Simulation summary

Formula & Space group & System & Method & Remark & Result & lab value \\
\hline
Re₂S₂SeTe & Imm2 & - & WC & - & formation enthalpy -0.5 eV atom⁻¹ & - \\
GeO₄Si & Cmmm & biaxially strained by -2% in the (001) plane & HSE06+BSE & - & n(589 nm) with excitonic effects 1.939 & - \\
Au₃NbTe₄ & P4̄3m & - & HLE17 & - & calculated band gap 1.1 eV & - \\
IrRu₃ & Pmm2 & - & PBEsol & - & electron-phonon coupling strength λ 0.406; mean free path of electrons at 300 K 8.095 nm & - \\
Ca2YS3 & P-3m1 & +3% uniaxial strain along [0001] & PET-OMat-S (machine-learned potential) & - & wavenumber of the lowest-lying optical phonon at the Brillouin zone centre (negative if imaginary) 109.3 cm⁻¹ & - \\
zinc blende lead monosulfide & - & - & WC & - & calculated band gap 0.6 eV & PbS (Fm-3m): band gap = 0.4 eV (bulk) \\
CNNbZr & R3m & lattice fixed to that of VZrCN & MS1 & - & calculated band gap 0.0 eV & - \\
HfN₂Zn & R3̄m & - & PBEsol & - & C44 -4.26 GPa & - \\
BeHg₂Te₄Zn & R3m & - & PET-OMat-S (machine-learned potential) & - & mean atomic volume 31 A^3/atom & - \\
ScGa2AlSb4 & C2/m & - & r2SCAN & - & crystal density 5.944 g/cm³; average nearest-neighbor distance 2.859 Å; unit-cell edge length a 14.81 Å; cell length b 4.076 Å; cell parameter along the c axis 7.365 Å; lattice angle β of the conventional cell 118.7 deg & - \\
Te₄TiZr & P2/m & +5.4% [010]/[100] shear strain & r2SCAN+D3(BJ) & - & average nearest-neighbor distance 2.799 Å; min. Ti–1NN distance 2.776 Å; d_max from Ti to its first coordination shell 2.798 Å & - \\
BaH₃ISr & C2/m & lattice fixed to that of BaSrH₃Br & r2SCAN & - & wavenumber of the lowest-lying optical phonon at the Brillouin zone centre (negative if imaginary) 58.64 cm⁻¹; relative permittivity εr (electronic contribution, averaged over directions) 4.447; orientationally averaged refractive index in the long-wavelength limit 2.109 & - \\
KNaSe6At2 & R3 & - & PET-MAD-S 1.6 (machine-learned potential) & - & wavenumber of the lowest-lying optical phonon at the Brillouin zone centre (negative if imaginary) 15.00 cm⁻¹ & - \\
In₂Pd & I4/mcm & biaxially strained by -0.8% in the (100) plane & optB88-vdW & - & near-Fermi-level density of states (DOS, window half-width ≈ 0.2 eV) 0.381 states/eV per atom & - \\
In2ScTi5Ag4 & I4/mmm & - & HISS & doubtful & mean atomic volume 19 A^3/atom & - \\
Al₂MoNi & P4/mmm & - & HSE06 & doubtful: differences from other cells or methods may come from unequal k-meshes, smearings or other settings & wavenumber of the lowest-lying optical phonon at the Brillouin zone centre (negative if imaginary) 135.2 cm⁻¹ & - \\
Ir₃V₂ & Immm & at p = 12 GPa & r2SCAN+SOC & - & near-Fermi-level density of states (DOS, window half-width ≈ 0.2 eV) 0.880 states/eV per atom & - \\
pyrochlore lutetium dititanate & - & at p = 3 GPa & PBEsol & without LO-TO splitting & maximum zone-center phonon frequency (no LO-TO splitting) 800 cm⁻¹ & - \\
IrPSb & P2₁/c & (001) plane strained biaxially by +3%, remaining dimensions unchanged & r2SCAN & without LO-TO splitting & maximum zone-center phonon frequency (no LO-TO splitting) 421 cm⁻¹ & - \\
h-Al₂Ti & - & biaxially strained by -2% in the (100) plane & HSE06 & - & calculated band gap 0.0 eV & - \\
C₂Ta₃ & P4/mbm & - & mBEEF & - & formation enthalpy -0.1 eV atom⁻¹ & - \\
CoZr₅ & P4/mmm & - & PBEsol & - & near-Fermi-level density of states (DOS, window half-width ≈ 0.2 eV) 1.069 states/eV per atom; Hill-averaged shear modulus GH 39.29 GPa; Hill Young's modulus EH 105.5 GPa; C11 188.7 GPa; C12 71.82 GPa; C13 89.55 GPa & - \\
YW2B6 & P6/mmm & - & HSE06 & - & near-Fermi-level density of states (DOS, window half-width ≈ 0.2 eV) 0.366 states/eV per atom & - \\
Au₅Sc & P4/mmm & - & vdW-DF & doubtful: it relaxed to a cell whose proportions differ from the given one's by over 8% & calculated band gap 0.0 eV & - \\